DFT results

DFT-PBEsol run on Bi2OSe2 in Cmc21 finished: electron band mass = 0.29 m₀
hybrid DFT (HSE06) run on CdSiF6 in Fm-3m finished: electron band mass = 0.56 m₀